With r²SCAN, we obtain for trigonal ScRu<sub>3</sub>Ga<sub>2</sub> (P-3m1, no. 164) a ρλ product along the least favorable axis of 18.4 ×10⁻¹⁶ Ω m². Calculations on monoclinic LaP<sub>5</sub> (lanthanum pentaphosphide) (P2<sub>1</sub>/m, no. 11) with r²SCAN yield a stiffness matrix element C<sub>11</sub> of 132 GPa, a stiffness matrix element C<sub>12</sub> of 37.3 GPa, a stiffness matrix element C<sub>13</sub> of 35.6 GPa, a stiffness matrix element C<sub>22</sub> of 157 GPa, a stiffness matrix element C<sub>23</sub> of 25.7 GPa and a stiffness matrix element C<sub>33</sub> of 34.8 GPa. Calculations on orthorhombic LiCoPaO<sub>4</sub> (Imma, no. 74) with r²SCAN+U yield an unsigned on-site spin magnetic moment (Co, w/ SOC) of 2.60 Bohr magnetons. Calculations on Y4ScSe5 (I4/mmm) with r²SCAN yield a mean Bader atomic volume of yttrium of 16.0 Å^3, a mean Bader atomic volume of scandium of 12.5 Å^3 and a mean Bader atomic volume of selenium of 31.2 Å^3. Calculations on monoclinic Li<sub>5</sub>PuO<sub>5</sub> (C2/m, no. 12) with r²SCAN+U yield a total magnetic moment per atom of 0.00 Bohr magnetons per atom. Calculations on hexagonal GdV<sub>6</sub>Sn<sub>6</sub> (P6/mmm, no. 191) with r²SCAN yield an unsigned on-site spin magnetic moment (Gd, w/ SOC) of 7.14 Bohr magnetons and a total spin magnetic moment with spin-orbit coupling of 4.96 μB per formula unit. With HSE06, we obtain for monoclinic C<sub>4</sub>H<sub>8</sub>CuF<sub>2</sub>N<sub>2</sub>O<sub>2</sub> (P2<sub>1</sub>/c, no. 14) a theoretical smallest valence-to-conduction band separation at the same k-point of 3.94 eV. With r²SCAN, we obtain for Rh2ZnGa (Pmma) an abs(C<sub>Q</sub>) for Ga of 5.51 MHz and a position of the highest-frequency peak in the gallium NQR spectrum of 2.81 MHz. Calculations on orthorhombic K<sub>2</sub>PtTe<sub>2</sub> (Immm, no. 71) with r²SCAN+rVV10 yield an electron m* (∥ a) of 0.20 m0, an electron m* (∥ c) of 0.49 m0 and an electron effective mass along b of 1.5 m0. With r²SCAN, we obtain for hexagonal ScPd<sub>2</sub>Al (P6<sub>3</sub>/mmc, no. 194) an optical absorption per unit volume of a small spherical particle in water between 400 and 700 nm of 21 μm²/μm³ and an optical absorption per unit volume of a small spherical particle in water between 700 and 1350 nm of 6.0 μm²/μm³. Calculations on monoclinic SrCaNp<sub>2</sub>O<sub>8</sub> (C2/m, no. 12) with r²SCAN+U yield a mean Bader atomic volume of strontium of 15.9 Å^3, a mean Bader atomic volume of calcium of 11.6 Å^3, a mean Bader atomic volume of neptunium of 13.7 Å^3 and a mean Bader atomic volume of oxygen of 13.1 Å^3. Calculations on C12H18N8O2 (P-1) with r²SCAN+rVV10 yield an electron DOS effective mass of 7.7 m0, a N<sub>c</sub> at 300 K of 5.3e+20 per cm³, a splitting between the lowest and second-lowest conduction bands of 0.00 eV, a hole effective mass m<sub>h</sub>* of 8.1 m0, a m<sub>h</sub>* (DOS) of 9.5 m0 and a valence-band effective DOS at 300 K of 7.3e+20 per cm³. Calculations on tetragonal Nb<sub>5</sub>In (P4/mmm, no. 123) with r²SCAN yield a formation enthalpy of -0.04 eV per atom. With r²SCAN, we obtain for rocksalt yttrium arsenide a ħω_p of 1.72 eV, a root-mean-square Fermi velocity of 6.02 ×10⁵ m/s and a ρ<sub>0</sub> × λ of 103 ×10⁻¹⁶ Ω m². With r²SCAN, we obtain for monoclinic Sc<sub>4</sub>Ir<sub>2</sub>In<sub>5</sub> (P2/m, no. 10) an imaginary part of the interband dielectric function at 3 eV of 13 and an imaginary part of the interband dielectric function at 5 eV of 8.5. With r²SCAN, we obtain for orthorhombic La<sub>12</sub>Cu<sub>5</sub>Bi (Immm, no. 71) a mean Bader atomic volume of lanthanum of 30.5 Å^3, a mean Bader atomic volume of copper of 25.9 Å^3 and a mean Bader atomic volume of bismuth of 47.6 Å^3. With r²SCAN+rVV10, we obtain for triclinic PaHBr<sub>6</sub> (P-1, no. 2) an E(VB) − E(VB−1) of 0.25 eV. Calculations on orthorhombic La<sub>2</sub>FeSi<sub>3</sub> (Fmmm, no. 69) with r²SCAN yield a G-modulus of 65.2 GPa, an elastic modulus (E) of 157 GPa, a Poisson's ratio σ of 0.20, a crystal density of 5.32 g cm⁻³, a bulk modulus of 87.7 GPa and a universal anisotropy index (5G_V/G<sub>R</sub> + K<sub>V</sub>/K<sub>R</sub> − 6) of 0.12. With r²SCAN, we obtain for orthorhombic AcPuPO<sub>2</sub> (Cmcm, no. 63) a mean Bader atomic volume of actinium of 22.3 Å^3, a mean Bader atomic volume of plutonium of 18.1 Å^3, a mean Bader atomic volume of phosphorus of 28.3 Å^3 and a mean Bader atomic volume of oxygen of 14.1 Å^3. Calculations on Tm(SeO3)Cl (Pnma) with HSE06 (remark: 4f levels left out) yield a theoretical smallest valence-to-conduction band separation at the same k-point of 6.09 eV. Calculations on monoclinic C<sub>3</sub>H<sub>5</sub>N<sub>7</sub>O<sub>7</sub> (Pc, no. 7) with r²SCAN+rVV10 yield an E(VB) − E(VB−1) of 0.00 eV. Calculations on tetragonal Pd<sub>12</sub>PtAu<sub>3</sub> (P4/mmm, no. 123) with r²SCAN yield a stiffness matrix element C<sub>11</sub> of 221 GPa, a stiffness matrix element C<sub>12</sub> of 160 GPa, a stiffness matrix element C<sub>13</sub> of 163 GPa, a stiffness matrix element C<sub>33</sub> of 218 GPa, a stiffness matrix element C<sub>44</sub> of 70.9 GPa and a stiffness matrix element C<sub>66</sub> of 70.4 GPa. Calculations on orthorhombic CuTa<sub>2</sub>O<sub>6</sub> (copper(II) tantalate) (Pmmm, no. 47) with r²SCAN+U yield an E_above_hull of 0.0 meV atom⁻¹, a crystal density of 8.14 g cm⁻³ and a heat of formation with spin-orbit effects included of -2.667 eV per atom. With r²SCAN, we obtain for tetragonal Sr<sub>2</sub>MnPt<sub>3</sub>Ge<sub>4</sub> (P-4m2, no. 115) a 3d orbital population per Mn atom (occupied states) of 5.6, an occupied Mn 3d band center relative to the Fermi level of -3.13 eV, a 5d orbital population per Pt atom (occupied states) of 9.1, an occupied Pt 5d band center relative to the Fermi level of -3.74 eV, a 4s orbital population per Ge atom (occupied states) of 1.6 and an occupied Ge 4s band center relative to the Fermi level of -8.86 eV.